Calculated properties

Task: estimate the HSE06 result for the (Si_{Al}–V_{N}) defect complex in 2H-aluminum nitride (charge +1, spin 1/2, about Cs symmetry, nucleus: N with 1 Si at 1.79 Å and 3 Al at 1.92 to 1.95 Å, 1.79 Å from the atom with the most spin, mean of 2 alike).
Answer: isotropic ¹⁴N hfcc 13.9 MHz, ¹⁴N dipolar HFCC A_dip (A∥ = A_iso + 2A_dip) 2.11 MHz, ¹⁴N quadrupole coupling constant e²qQ/h 1.03 MHz, EFG asymmetry (Vxx − Vyy)/Vzz 0.11, spin density integrated over the atom's Voronoi cell 0.041 electrons and l = 0 projected spin population in the atom's PAW sphere 0.004 electrons